Computed values

We ran DFT (PBEsol) on a (001) surface slab of CoPt (about 9 Å thick ({10-10} on the underlying hexagonal axes)) and found that its work function Φ is 5.40 eV.
We ran DFT (PBE) on Sr2TiSnO6 in Fm-3m and found that its E_form is -2.67 eV/atom.
When a neutral lead antisite on the silicon site in a sheet of Pb3SiC2 (24-atom cell, from the pure elements) is calculated with DFT (PBE) (remark: doubtful: it includes the strain energy of another functional's geometry), the defect formation energy is 1.27 eV.
When gallium nitride is calculated with HSE06@PBE, the calculated widest gap in the density of states around E_F is 2.918 eV and the calculated HOMO-LUMO energy gap ΔE_HL is 2.918 eV. As measured, GaN (P63mc) has a band gap of 3.4 eV (2H).